## ordered Mg0.75Zn0.25O (space group P-6m2), +2% uniaxial strain along [11-20]
HSE06 hybrid DFT results
computed band gap: 4.10 eV

## ordered Sc0.8Ga0.2N (space group Immm)
HSE06 hybrid DFT results
computed smallest direct gap: 1.911 eV

## Ga4NP2As (space group R3m), at 6 GPa
rev-vdW-DF2 results
density of states within about 0.2 eV of the Fermi level: 0.054 states/eV per atom

## B2NP (space group Pmn21)
r2SCAN meta-GGA results
volume: 8.6 Å³/atom

## β-MoB, -0.8% biaxial strain in the (001) plane
r2SCAN meta-GGA results
remark: without LO-TO splitting
top optical phonon: 686 cm-1

## Al2GeS (space group I-42d)
PBE0+SOC results
volume: 21.9 Å³/atom

## Pd2In (space group Fd-3m), on the lattice of Ni2In
N12-SX results
computed band gap: 0.00 eV

## Ir5Cd (space group P4/mmm), on the lattice of Pt5Cd
HSE06 hybrid DFT results
remark: without LO-TO splitting
top optical phonon: 190 cm-1

## Ti3Te (space group Pm-3m)
optB88-vdW results
remark: doubtful: it includes the strain energy of another functional's geometry
energy of formation: -0.21 eV/atom

## BaGa3Al4 (space group P4/mmm)
DFT (PBEsol) results
energy of formation: -0.24 eV/atom

## TiIr (space group Pm-3m)
r2SCAN meta-GGA results
density of states within about 0.2 eV of the Fermi level: 1.655 states/eV per atom
energy relative to the Cmmm structure: 125.6 meV/atom

## NbSnS4 (space group P2/m)
r2SCAN+D3(BJ) results
computed band gap: 0.00 eV

## La2PdSi3 (space group Pmm2), +3% biaxial strain in the (001) plane
r2SCAN meta-GGA results
longest distance from Pd to its first shell of neighbours: 2.439 Å
strain normal to the (001) plane: -1.740 %

## RuSF (space group P3m1)
optB86b-vdW results
volume: 15.4 Å³/atom

## NaIBr2 (space group C2/m)
DFT-LDA results
volume: 33.8 Å³/atom

## NaCdPO4 (space group I-4), +3% biaxial strain in the (100) plane
rVV10 results
computed smallest direct gap: 3.268 eV

## K2Ti2F4Br3Cl (space group I4mm)
DFT (PBEsol) results
density of states within about 0.4 eV of the Fermi level: 0.405 states/eV per atom
spin polarisation near the Fermi level: 96.23 %
shear modulus (Hill average): 24.55 GPa
Young's modulus (Hill average): 62.98 GPa
highest zone-centre vibration of the computed cell: 473.8 cm⁻¹
largest spin moment on one atom: 0.761 μB

## AuRhS2 (space group R-3m)
DFT (PBEsol) results
remark: doubtful
static permittivity: 15.0

## TiAu4 (space group I4/m)
optB88-vdW results
density of states within about 0.4 eV of the Fermi level: 0.771 states/eV per atom

## SrPtBi2 (space group Cmmm)
r2SCAN meta-GGA results
lowest optical phonon at the zone centre (negative if imaginary): 57.56 cm⁻¹

## Cs2CaO2 (space group P-3m1)
DFT (PBEsol) results
bulk modulus: 20 GPa

## Pt2Si (space group I4/mmm), +1.2% biaxial strain in the (100) plane
DFT (PBEsol) results
lowest optical phonon at the zone centre (negative if imaginary): 129.0 cm⁻¹

## As2GeO5 (space group Cmc21)
MACE-MPA-0 (machine-learned potential) results
energy of formation: -1.45 eV/atom

## ZrSiCSn (space group P3m1)
MACE-MPA-0 (machine-learned potential) results
remark: doubtful: the cell is unstable against strain in DFT
elastic constant C11: 110.9 GPa
elastic constant C12: 69.33 GPa
elastic constant C13: 44.53 GPa
elastic constant C33: 201.0 GPa
elastic constant C44: -71.98 GPa